DFT results

FrLuSe2 (R-3m) was studied in MS0, where its cell volume per atom equals 32.0 Å3/atom.